Rb3Al2GaBi3H3 in R3
functional: LDA
harmonic mean of the directional hole effective masses: 0.086 m0
formation energy referenced to the P3m1 phases of RbGaBiH and RbAlBiH: 1.803 meV per atom

HfZr₂Ru₃Fe₃Si₃ in Imm2, orthorhombic
functional: AM05
remark: doubtful: the gap is so narrow that the bands may be inverted
harmonic mean of the directional hole effective masses: 0.194 m0

CdSb₂S₄ in C2/m, monoclinic
functional: HSE06+D3(BJ)
harmonic mean of the directional hole effective masses: 0.611 m0
Hill shear modulus: 16.31 GPa
polycrystalline Young's modulus (Hill): 42.53 GPa
Γ-point frequency of the computational cell's topmost phonon branch: 339.6 cm⁻¹
Poisson's ratio (Hill): 0.303

Ba₂SrIn₂P₄ in C2/m, monoclinic
functional: PBEsol
harmonic mean of the directional hole effective masses: 0.599 m0
Hill shear modulus: 24.53 GPa
polycrystalline Young's modulus (Hill): 62.19 GPa
Γ-point frequency of the computational cell's topmost phonon branch: 303.4 cm⁻¹
Poisson's ratio (Hill): 0.268
isotropic aggregate VP: 3.987 km/s

TlGa₂AlAs₄ in I4̄2m, tetragonal
functional: r2SCAN
harmonic mean of the directional hole effective masses: 0.101 m0

ZrTi₂Se₃H₃I₃ in Cm, monoclinic
functional: rVV10
harmonic mean of the directional hole effective masses: 1.362 m0
Hill shear modulus: 22.21 GPa
polycrystalline Young's modulus (Hill): 56.85 GPa
Γ-point frequency of the computational cell's topmost phonon branch: 1020 cm⁻¹
formation energy referenced to the R3m phases of ZrSeHI and TiSeHI: 8.937 meV per atom
Poisson's ratio (Hill): 0.280

KNa₂TlBr₃Cl in Pm, monoclinic
functional: HSE03
harmonic mean of the directional hole effective masses: 1.555 m0
Hill shear modulus: 9.01 GPa
polycrystalline Young's modulus (Hill): 23.15 GPa
Γ-point frequency of the computational cell's topmost phonon branch: 164.8 cm⁻¹
formation energy referenced to the P2/m phases of KNa₂TlCl₄ and KNa₂TlBr₄: 4.020 meV per atom
Poisson's ratio (Hill): 0.285

ordered Cs₀.₅Rb₀.₅LiHgSe₂ in Cmm2, orthorhombic
functional: PBEsol
remark: doubtful
harmonic mean of the directional hole effective masses: 1.239 m0

LiVTe₂ in P6₃/mmc, hexagonal
functional: r2SCAN
harmonic mean of the directional hole effective masses: 1.453 m0

ordered Cd₀.₆Mg₀.₄Se₀.₂Te₀.₈ in R3m, rhombohedral
functional: r2SCAN
harmonic mean of the directional hole effective masses: 0.312 m0

ZnInAlS₄ in I4̄, tetragonal
functional: r2SCAN
remark: doubtful
harmonic mean of the directional hole effective masses: 0.605 m0

Cs₂MnCl₄Br₂ in I4/mmm, tetragonal
functional: PBEsol+U
remark: doubtful: the gap is so narrow that the bands may be inverted
harmonic mean of the directional hole effective masses: 1.369 m0